{"formula": "ordered In0.6Ga0.4P0.4As0.6", "sg": "Cm", "case": "(010)-oriented surface, slab thickness = 8.2 Å", "xc": "DFT (LDA)", "calculated band gap [eV]": 1.1}
{"formula": "CoSiTi", "sg": "Pnma", "xc": "PBEsol+DMFT", "calculated band gap [eV]": 0.0}